Computed values

## Si(110), with one H on each top Si atom, after adsorbing 2.4 HF per nm², removal of one surface atom as SiF2(g), 1.25 nm² cell
r²SCAN+rVV10 results
remark: not checked against measurements; a rebuilt layer, which a real surface needn't reach; an upper bound
removal energy of the most easily removed site found, with surface species providing any ligands: 2.03 eV